First-principles data

## Ac$_2$ZnPb (Fm-3m, cubic)
PET-OMat-S (machine-learned potential) results
polycrystalline longitudinal sound velocity: 2.422 km/s
polycrystalline shear wave velocity: 1.168 km/s
θ$_D$^el: 121.3 K

## VAl$_3$N (Pm-3m, cubic)
SevenNet-l3i5 (machine-learned potential) results
polycrystalline longitudinal sound velocity: 5.953 km/s
polycrystalline shear wave velocity: 2.787 km/s
θ$_D$^el: 398.3 K

## TmLi$_2$In (Fm-3m, cubic)
MACE-MPA-0 (machine-learned potential) results
polycrystalline longitudinal sound velocity: 3.844 km/s
polycrystalline shear wave velocity: 2.223 km/s
θ$_D$^el: 271.9 K

## diamond cubic silicon (Fd-3m, cubic)
r²SCAN results
polycrystalline longitudinal sound velocity: 9.034 km/s
polycrystalline shear wave velocity: 5.454 km/s
θ$_D$^el: 659.5 K
experiment: longitudinal speed of sound = 8433 m/s (diamond structure), transverse speed of sound = 5.32 km/s (298 K, quasi-isotropic), Debye temperature = 640 K